Computed values

compound	symmetry	theory	electronic density of states near the Fermi level (within about 0.4 eV) [states/eV per atom]
SnNi	P6_3/mmc	LDA (VWN)	0.518